{"formula": "YRh2B2C", "sg": "I4/mmm, tetragonal", "case": "at a pressure of 10 GPa", "xc": "HSE06", "remark": "without LO-TO splitting", "highest optical phonon frequency at Γ [1/cm]": 1356}
{"formula": "Pb2ScBiO6", "sg": "R-3, rhombohedral", "case": "uniaxial [0001] strain of -0.75%", "xc": "mBJ", "me* [m_0]": 0.56}